Calculations on Hf2CoNiSi4 (space group Pm) with SevenNet-l3i5 (machine-learned potential) yield a V/N of 14.3 Å3/atom.
Calculations on TiMo3 (space group Fm-3m) with PET-OMAD-S (machine-learned potential) yield a V/N of 15.2 Å3/atom.
Calculations on SnCd2HgS4 (space group I-4, No. 82) with LDA yield a V/N of 26.2 Å3/atom.
Calculations on Cd2TeSe (space group Pmc21) with HSE06 yield a V/N of 32.1 Å3/atom.
With r2SCAN+D3(BJ), we obtain for Bi2In2Ga2Se9 (space group C2/m, No. 12) a V/N of 25.5 Å3/atom.
With SevenNet-0 (machine-learned potential), we obtain for MoAlSb (space group I4mm, No. 107) a V/N of 17.5 Å3/atom.
Calculations on MgLa2IrRh2Ga4 (space group I2_12_12_1, No. 24) with PET-OMAD-S (machine-learned potential) yield a V/N of 19.1 Å3/atom.
Calculations on Zr2Ti2C3 (space group C2/m, No. 12) with r2SCAN yield a V/N of 13.4 Å3/atom.
Calculations on Ag7Cu2 (space group P-1, No. 2) with PBEsol yield a V/N of 15.5 Å3/atom.
Calculations on Li2CdSiTe2Se2 (space group C2) with PBEsol yield a V/N of 26.3 Å3/atom.
Calculations on Nb2NiSi2 (space group C2/m, No. 12) with PBEsol yield a V/N of 14.0 Å3/atom.
Calculations on SnGeO4 (space group Pmmm) with HSE06 yield a V/N of 10.7 Å3/atom.